Computed values

[r2SCAN with the gap of HSE06, with independent particles] BaAu2O4 in #88, gap: HSE06, wavelength: 2000, pitch: 900, height: 1000: film RI at 2000 nm = 2.31, k_film(2000 nm) = 0.00